Calculated properties

aqueous [SiO2(C2H5O2)(OH)]²⁻ ion, tetrahedral, singlet, ligand bound by 1 alcohol O, protonated at alcohol O; ligand, in any protonation state: ethylene glycol by B3LYP-D4/C-PCM with no outer waters => highest harmonic wavenumber 3820 cm-1